compound  case  functional  remark  result
P in place of one Ru atom 3.9 Å below the stepped Ru(10-15) surface  -  rev-vdW-DF2  this method missed its lab check on pure metals  ΔE for host + PH₃(g) → host with P in place of one Ru + 3/2 H₂(g) + Ru(s) 0.20 eV
alpha-quartz silica  B_Si–Hᵢ pair, charge +1, spin 1/2, about C1 symmetry, nucleus: O with 2 Si at 1.60 to 1.64 Å, 2.63 Å from the atom with the most spin  PBEsol on HSE06 geometries  HSE06, which gave the structure, may spread the hole too far  isotropic ¹⁷O HFCC -6.60 MHz; b(¹⁷O) in A∥ = a + 2b -9.49 MHz; ¹⁷O quadrupolar coupling constant CQ -4.95 MHz; Voronoi atomic spin population ρ 0.058 electrons